| Compound | Symmetry | System | Theory | Remark | Energy of formation [eV per atom] |
|---|---|---|---|---|---|
| MgHgZn2Te4 | P3m1 | - | DFT-PBEsol | - | -0.4 |
| TiNbSi4 | F222 | - | PET-MAD-S 1.6 (machine-learned potential) | - | -0.5 |
| tetragonal double perovskite AgAuCl6Cs2 | - | - | hybrid DFT (HSE06) | - | -1.2 |
| tetragonal Fe4Si2Zr | P4_2/mnm, no. 136 | - | PET-OMat-S (machine-learned potential) | - | -0.5 |
| monoclinic La3PSe2 | C2/m, no. 12 | - | PET-OMat-S (machine-learned potential) | - | -1.9 |
| tetragonal Al2CoCu2 | I4mm, no. 107 | - | hybrid DFT (HSE06) | doubtful: it includes the strain energy of another functional's geometry | -0.2 |
| Y2GeCl2 | R-3m | sheet, 1 layer | vdW-DF2 | - | -1.8 |
| tetragonal FeZn4Zr5 | P4/mmm, no. 123 | - | DFT-PBEsol | - | -0.3 |
| tetragonal CuSn4Ti | P4/mcc, no. 124 | - | MACE-MPA-0 (machine-learned potential) | - | -0.1 |
| monoclinic Mg6SSe4Te | C2/m, no. 12 | - | PET-OMat-S (machine-learned potential) | - | -1.2 |
| monoclinic C2CrMo2N4Nb3 | Cm, no. 8 | - | DFT-PBEsol | - | -0.6 |
| La3Sb | Pm-3m | - | vdW-DF3-opt1 | doubtful: it includes the strain energy of another functional's geometry | -0.7 |